compound & case & method & remark & share of the named motion in the band [%] \\
\hline
pristine Cu(111) & band of the umbrella of CH3 bonded to N (mixed with the antisymmetric deformation of CH3 bonded to Si; 2 modes per cell) at the reacting site after the step SiMe3(NMe2) → SiMe3* + NMe2*, 0.9 nm² per periodic cell & r2SCAN+rVV10 & the product may have lower forms & 64 \\
hydroxylated monoclinic HfO2(-111), with 2.3 terminal OH and 2.3 bridging OH per nm² & band of the torsion of OH bonded to Hf (mixed with the motion of the slab's own bonds; one mode per cell) at the reacting site before the step O-H* + TaCl5 → O-TaCl4* + HCl, 1.3 nm² cell & r2SCAN+rVV10 & less sure, as it couples to atoms that were held & 63 \\
pristine Ru(0001) & band of the umbrella of CH3 bonded to N (2 modes per cell) at the reacting site before the step SiMe3* → SiMe2* + Me* (earlier: SiMe3(NMe2) dissociates at its bond to NMe2), 1.0 nm² per periodic cell & r2SCAN+rVV10 & - & 76 \\
OH-terminated α-cristobalite SiO2(101) with 4.9 single Si-OH groups per nm² & band of the rock of CH3 bonded to C (the lower in wavenumber of 2 such; 4 modes per cell) at the reacting site after the step O-H* + Ru(EtCp)(dmpd) → O-Ru(dmpd)* + EtCpH (dmpd = 2,4-dimethylpentadienyl), 1.6 nm² per periodic cell & r2SCAN+rVV10 & the product may have lower forms & 58 \\